First-principles data

| crystal | system | method | remark | activation barrier relative to the adsorbed reactant [eV] |
|---|---|---|---|---|
| RuO$_{3}$* dissociation to RuO$_{2}$* + O* on C/Ru(0001) with 3.9 C atoms/nm² | slab cell with a surface area of 1.02 nm² | RPBE//rev-vdW-DF2 | the layer rearranges into a higher form than its reference, and a lower one may exist; an adsorbed state may be short-lived; the search may have missed a lower arrangement of the layer; the top lies below the separated reactants or products | -0.06 |
| elementary step CH$_{2}$CH* + * → CH$_{2}$* + CH* on Mo(111) | - | r²SCAN+rVV10//rev-vdW-DF2 | the same calculation in rev-vdW-DF2 missed its lab check | 0.66 |